Calculated properties

- In4NPAs2 (P-42m, No. 111): PET-MAD-S 1.6 (machine-learned potential) second-order elastic constant C44 37.43 GPa, νH 0.324, theoretical Vickers hardness (Hv, empirical model) 4.361 GPa, longitudinal wave speed cL in a polycrystal 4.423 km s⁻¹, aggregate shear-wave velocity VS 2.258 km s⁻¹, elastic-constant Debye temperature TD 261.2 K
- HgHfN2 (R-3m, No. 166): PET-OMat-S (machine-learned potential) second-order elastic constant C44 7.14 GPa, νH 0.374
- Sn3Pt2S8Se2 (P3m1): PET-OMat-S+D3(BJ) (machine-learned potential) second-order elastic constant C44 16.83 GPa, νH 0.244
- Sc2SbTe (R-3m, No. 166): PET-OMat-S (machine-learned potential) second-order elastic constant C44 46.87 GPa, νH 0.283, longitudinal wave speed cL in a polycrystal 4.364 km s⁻¹, aggregate shear-wave velocity VS 2.399 km s⁻¹, elastic-constant Debye temperature TD 270.0 K
- Mg2SrS3 (P-3m1): PET-OMAD-S (machine-learned potential) second-order elastic constant C44 45.35 GPa, νH 0.239, longitudinal wave speed cL in a polycrystal 6.164 km s⁻¹, aggregate shear-wave velocity VS 3.610 km s⁻¹, elastic-constant Debye temperature TD 437.7 K
- BeMgGe2As4 (I-42m): PET-OMat-S (machine-learned potential) second-order elastic constant C44 44.46 GPa, νH 0.263, longitudinal wave speed cL in a polycrystal 4.843 km s⁻¹, aggregate shear-wave velocity VS 2.746 km s⁻¹, elastic-constant Debye temperature TD 320.4 K
- Ti2CuPdGa2 (P-6m2, No. 187): PET-OMAD-S (machine-learned potential) second-order elastic constant C44 40.29 GPa, νH 0.321, longitudinal wave speed cL in a polycrystal 5.134 km s⁻¹, aggregate shear-wave velocity VS 2.634 km s⁻¹, elastic-constant Debye temperature TD 360.5 K
- CaAuMgSi2 (I-4m2): PET-MAD-S 1.6 (machine-learned potential) second-order elastic constant C44 45.82 GPa, νH 0.260, longitudinal wave speed cL in a polycrystal 4.917 km s⁻¹, aggregate shear-wave velocity VS 2.799 km s⁻¹, elastic-constant Debye temperature TD 344.6 K